r2SCAN+rVV10 gives Ra3Mg2Sb4 [C2/m] a mean Bader charge (Ra) of 1.34 e, a mean Bader charge (Mg) of 1.51 e and a mean Bader charge (Sb) of -1.76 e.

r2SCAN meta-GGA gives Na2CuInF8 [P-1] a mean Bader charge (Na) of 0.91 e, a mean Bader charge (Cu) of 1.61 e, a mean Bader charge (In) of 2.19 e and a mean Bader charge (F) of -0.70 e.

r2SCAN meta-GGA gives BaPt2O6 [P-31m] a mean Bader charge (Ba) of 1.71 e, a mean Bader charge (Pt) of 1.82 e and a mean Bader charge (O) of -0.89 e.

r2SCAN meta-GGA predicts that Sr6Rh2Sn [Immm] has a mean Bader charge (Sr) of 1.12 e, a mean Bader charge (Rh) of -1.88 e and a mean Bader charge (Sn) of -2.33 e.

r2SCAN meta-GGA gives monoclinic Sn₂Zn₄Y₃ [C2/m, monoclinic] a mean Bader charge (Y) of 1.62 e, a mean Bader charge (Zn) of -0.57 e and a mean Bader charge (Sn) of -1.29 e.

r2SCAN meta-GGA gives cubic AlPtRuMn [F4̄3m, cubic] a mean Bader charge (Mn) of 0.90 e, a mean Bader charge (Ru) of -1.07 e, a mean Bader charge (Pt) of -1.88 e and a mean Bader charge (Al) of 2.06 e.

r2SCAN meta-GGA gives HfZnGa [C2/m] a mean Bader charge (Hf) of 1.36 e, a mean Bader charge (Zn) of -0.52 e and a mean Bader charge (Ga) of -0.84 e.

r2SCAN meta-GGA gives trigonal Ga₆RuCa₂ [P3̄m1, trigonal] a mean Bader charge (Ca) of 1.35 e, a mean Bader charge (Ru) of -0.98 e and a mean Bader charge (Ga) of -0.29 e.

r2SCAN meta-GGA predicts that monoclinic Cr₂MnK₃Se₆ [C2/m, monoclinic] has a mean Bader charge (K) of 0.78 e, a mean Bader charge (Mn) of 1.22 e, a mean Bader charge (Cr) of 1.29 e and a mean Bader charge (Se) of -1.03 e.

r2SCAN meta-GGA predicts that monoclinic Ga₆V₅Ta [P2/m, monoclinic] has a mean Bader charge (Ta) of 0.43 e, a mean Bader charge (V) of 0.67 e and a mean Bader charge (Ga) of -0.63 e.

r2SCAN meta-GGA predicts that orthorhombic NiMn₂Ge₂ [Pmc2₁, orthorhombic] has a mean Bader charge (Mn) of 0.51 e, a mean Bader charge (Ni) of -0.22 e and a mean Bader charge (Ge) of -0.40 e.

r2SCAN+U gives monoclinic Li₆Mn₅FeB₆O₁₈ [Pm, monoclinic] a mean Bader charge (Li) of 0.90 e, a mean Bader charge (Mn) of 1.53 e, a mean Bader charge (Fe) of 1.47 e, a mean Bader charge (B) of 2.40 e and a mean Bader charge (O) of -1.61 e.

r2SCAN meta-GGA predicts that orthorhombic In₂MgCa₃ [Cmmm, orthorhombic] has a mean Bader charge (Ca) of 1.28 e, a mean Bader charge (Mg) of -0.48 e and a mean Bader charge (In) of -1.68 e.

r2SCAN+rVV10 gives monoclinic InBiS₂ [C2/c, monoclinic] a mean Bader charge (Bi) of 0.53 e, a mean Bader charge (In) of 1.43 e and a mean Bader charge (S) of -0.98 e.

r2SCAN+rVV10 predicts that C14H12Br4 [P-1] has a mean Bader charge (C) of -0.02 e, a mean Bader charge (H) of 0.08 e and a mean Bader charge (Br) of -0.19 e.

r2SCAN meta-GGA predicts that orthorhombic Co₂U₃Ge₇ [Cmmm, orthorhombic] has a mean Bader charge (U) of 1.45 e, a mean Bader charge (Co) of -0.48 e and a mean Bader charge (Ge) of -0.48 e.

r2SCAN meta-GGA predicts that tetragonal Fe₃V₂Ti [P4/mmm, tetragonal] has a mean Bader charge (Ti) of 1.21 e, a mean Bader charge (V) of 0.80 e and a mean Bader charge (Fe) of -0.94 e.

r2SCAN+rVV10 gives SrSn2Bi [P4/mmm] a mean Bader charge (Sr) of 1.31 e, a mean Bader charge (Sn) of -0.35 e and a mean Bader charge (Bi) of -0.61 e.

r2SCAN meta-GGA gives monoclinic Ga₃Au₈Sr₃ [C2/m, monoclinic] a mean Bader charge (Sr) of 1.46 e, a mean Bader charge (Au) of -0.73 e and a mean Bader charge (Ga) of 0.50 e.

r2SCAN meta-GGA gives LaYbOs2Si2 [P4mm] a mean Bader charge (La) of 1.33 e, a mean Bader charge (Yb) of 1.31 e, a mean Bader charge (Os) of -1.44 e and a mean Bader charge (Si) of 0.12 e.

r2SCAN meta-GGA predicts that tetragonal GaCoCa [P4/nmm, tetragonal] has a mean Bader charge (Ca) of 1.33 e, a mean Bader charge (Co) of -0.44 e and a mean Bader charge (Ga) of -0.89 e.

r2SCAN+rVV10 predicts that rhombohedral Na₈OBr₃Cl₃ [R3̄m, rhombohedral] has a mean Bader charge (Na) of 0.87 e, a mean Bader charge (O) of -1.62 e, a mean Bader charge (Br) of -0.87 e and a mean Bader charge (Cl) of -0.89 e.

r2SCAN meta-GGA gives rhombohedral BiBa₂SbO₆ a mean Bader charge (Ba) of 1.59 e, a mean Bader charge (Bi) of 1.99 e, a mean Bader charge (Sb) of 3.00 e and a mean Bader charge (O) of -1.36 e.

r2SCAN meta-GGA gives tetragonal Ru₂NiYB [P4/mmm, tetragonal] a mean Bader charge (Y) of 1.66 e, a mean Bader charge (Ni) of -0.22 e, a mean Bader charge (Ru) of -0.52 e and a mean Bader charge (B) of -0.40 e.

r2SCAN meta-GGA predicts that PbCeV2O8 [I-4m2] has a mean Bader charge (Pb) of 1.58 e, a mean Bader charge (Ce) of 2.48 e, a mean Bader charge (V) of 2.25 e and a mean Bader charge (O) of -1.07 e.

r2SCAN meta-GGA gives Au4GaGe [P4/mmm] a mean Bader charge (Au) of -0.35 e, a mean Bader charge (Ga) of 0.81 e and a mean Bader charge (Ge) of 0.57 e.

r2SCAN meta-GGA gives rhombohedral In₂C₃N₆ [R3̄c, rhombohedral] a mean Bader charge (In) of 1.92 e, a mean Bader charge (C) of 1.83 e and a mean Bader charge (N) of -1.56 e.

r2SCAN meta-GGA gives orthorhombic Cu₅Pd₄ [Immm, orthorhombic] a mean Bader charge (Pd) of -0.23 e and a mean Bader charge (Cu) of 0.18 e.

r2SCAN meta-GGA predicts that BaPt5Si12 [C2/m] has a mean Bader charge (Ba) of 1.29 e, a mean Bader charge (Pt) of -1.74 e and a mean Bader charge (Si) of 0.62 e.

r2SCAN meta-GGA gives Y2Ti4Ga3C3 [C2/c] a mean Bader charge (Y) of 1.68 e, a mean Bader charge (Ti) of 1.51 e, a mean Bader charge (Ga) of -1.08 e and a mean Bader charge (C) of -2.05 e.

r2SCAN meta-GGA gives rhombohedral GeTa₃P₆O₂₄ [R3, rhombohedral] a mean Bader charge (Ge) of 2.75 e, a mean Bader charge (Ta) of 3.05 e, a mean Bader charge (P) of 3.93 e and a mean Bader charge (O) of -1.48 e.

r2SCAN+rVV10 gives LaBiS [P4/nmm] a mean Bader charge (La) of 1.78 e, a mean Bader charge (Bi) of -0.44 e and a mean Bader charge (S) of -1.34 e.